DFT results

Q: What does r2SCAN give for orthorhombic ordered Sr₀.₅Ca₀.₅CoN [Pmmm, no. 47] (temperature: 300)?
A: The four-phonon scattering fraction for heat-carrying modes at room temperature from the Boltzmann transport equation with r2SCAN is 8.9 % and the mean free path above which phonons carry half of the heat at room temperature (Boltzmann transport, r²SCAN) is 45.7 nm.

Q: What does r2SCAN give for monoclinic Pb₃BiNiNb₃O₁₃ [Cc, no. 9] (temperature: 300)?
A: The four-phonon scattering fraction for heat-carrying modes at room temperature from the Boltzmann transport equation with r2SCAN is 24.5 % and the mean free path above which phonons carry half of the heat at room temperature (Boltzmann transport, r²SCAN) is 1.0 nm.

Task: estimate the r²SCAN+rVV10 result for orthorhombic Na₄AgAlTe₄ [Pbca, no. 61] (temperature: 300).
Answer: four-phonon scattering fraction for heat-carrying modes at room temperature from the Boltzmann transport equation with r2SCAN 16.1 % and mean free path above which phonons carry half of the heat at room temperature (Boltzmann transport, r²SCAN) 13.6 nm

Q: What does r2SCAN give for orthorhombic ordered CaTa₀.₅Nb₀.₅O₂F [Pma2, no. 28] (temperature: 300)?
A: The four-phonon scattering fraction for heat-carrying modes at room temperature from the Boltzmann transport equation with r2SCAN is 7.5 % and the mean free path above which phonons carry half of the heat at room temperature (Boltzmann transport, r²SCAN) is 31.3 nm.

Task: estimate the r2SCAN result for hexagonal ordered CeTa₁.₅Nb₁.₅Se₃S₃ [P6̄2m, no. 189] (temperature: 300).
Answer: four-phonon scattering fraction for heat-carrying modes at room temperature from the Boltzmann transport equation with r2SCAN 3.7 % and mean free path above which phonons carry half of the heat at room temperature (Boltzmann transport, r²SCAN) 47.1 nm

Q: What does r²SCAN+rVV10 give for orthorhombic CuCdPtTiO₆ [P222₁, no. 17] (temperature: 300)?
A: The four-phonon scattering fraction for heat-carrying modes at room temperature from the Boltzmann transport equation with r2SCAN is 12.1 % and the mean free path above which phonons carry half of the heat at room temperature (Boltzmann transport, r²SCAN) is 24.9 nm.

Task: estimate the r²SCAN+rVV10 result for ZnCoS2 [P-4m2] (temperature: 300).
Answer: four-phonon scattering fraction for heat-carrying modes at room temperature from the Boltzmann transport equation with r2SCAN 20.2 % and mean free path above which phonons carry half of the heat at room temperature (Boltzmann transport, r²SCAN) 415.9 nm

Task: estimate the r2SCAN result for ScCr(BO3)2 [R-3] (temperature: 300).
Answer: four-phonon scattering fraction for heat-carrying modes at room temperature from the Boltzmann transport equation with r2SCAN 3.2 %, mean free path above which phonons carry half of the heat at room temperature (Boltzmann transport, r²SCAN) 52.3 nm and r2SCAN lattice thermal conductivity to linear CTE ratio κL/α at room temperature 5.14 MW/m

Q: What does r²SCAN+rVV10 give for Al2VS4 [P-3m1] (temperature: 300)?
A: The four-phonon scattering fraction for heat-carrying modes at room temperature from the Boltzmann transport equation with r2SCAN is 7.0 % and the mean free path above which phonons carry half of the heat at room temperature (Boltzmann transport, r²SCAN) is 70.8 nm.

Task: estimate the r²SCAN+rVV10 result for Ba11AlAs9 [Iba2] (temperature: 300).
Answer: four-phonon scattering fraction for heat-carrying modes at room temperature from the Boltzmann transport equation with r2SCAN 12.6 % and mean free path above which phonons carry half of the heat at room temperature (Boltzmann transport, r²SCAN) 24.5 nm

Q: What does r2SCAN give for hexagonal B₆TeO₁₂ [P6, no. 168] (temperature: 300)?
A: The four-phonon scattering fraction for heat-carrying modes at room temperature from the Boltzmann transport equation with r2SCAN is 3.9 % and the mean free path above which phonons carry half of the heat at room temperature (Boltzmann transport, r²SCAN) is 173.9 nm.

Q: What does r²SCAN+rVV10 give for Mg4HgCd2ZnSb16 [I222] (temperature: 300)?
A: The four-phonon scattering fraction for heat-carrying modes at room temperature from the Boltzmann transport equation with r2SCAN is 20.9 % and the mean free path above which phonons carry half of the heat at room temperature (Boltzmann transport, r²SCAN) is 22.7 nm.